{"formula": "GeC (germanium carbide)", "sg": "R3m, #160", "xc": "DFT-HSE06", "calculated band gap Eg [eV]": 2.67}
{"formula": "Na2ZnO2", "sg": "R-3m, #166", "case": "keeping the Na2NiO2 lattice", "xc": "r2SCAN+rVV10", "density of states within about 0.2 eV of the Fermi energy [states/eV per atom]": 0.601}
{"formula": "K2AgSb", "sg": "Cmcm, #63", "case": "under uniaxial strain of -2.25% in the [100] direction, other dimensions fixed", "xc": "DFT-r2SCAN", "remark": "without LO-TO splitting", "ω_max(Γ) [cm^-1]": 192}
{"formula": "MgPb2S3", "sg": "Immm", "xc": "PET-OMat-S (machine-learned potential)", "wavenumber of the lowest-lying optical phonon at the Brillouin zone centre (negative if imaginary) [cm^-1]": -100.2}
{"formula": "In7NAs6", "sg": "R3, #146", "xc": "PET-OMat-S (machine-learned potential)", "volume per atom [Å³/atom]": 27.2}
{"formula": "GeHf3C3Sn", "sg": "Amm2", "xc": "PET-OMat-S (machine-learned potential)", "wavenumber of the lowest-lying optical phonon at the Brillouin zone centre (negative if imaginary) [cm^-1]": 60.17}
{"formula": "YRu2AsSi", "sg": "I4mm, #107", "xc": "AM05", "volume per atom [Å³/atom]": 16.5}
{"formula": "Ba2Sb3AsBi2", "sg": "P1, #1", "xc": "DFT-HSE06", "calculated band gap Eg [eV]": 0.36}
{"formula": "BaSr2CaSe4", "sg": "P2/m, #10", "case": "under uniaxial strain of -3% in the [100] direction, other dimensions fixed", "xc": "DFT-HSE06", "wavenumber of the lowest-lying optical phonon at the Brillouin zone centre (negative if imaginary) [cm^-1]": 62.60}
{"formula": "HfTi2Ru", "sg": "P4/mmm, #123", "xc": "DFT-PBEsol", "calculated band gap Eg [eV]": 0.00}
{"formula": "ScZnAlO4", "sg": "R3m, #160", "case": "uniaxial strain ε = +1.2% along [0001]", "xc": "DFT-r2SCAN", "calculated minimum vertical band gap [eV]": 3.744}
{"formula": "Pb5Sb2OTe", "sg": "P4/mmm", "xc": "r2SCAN+rVV10", "volume per atom [Å³/atom]": 29.9}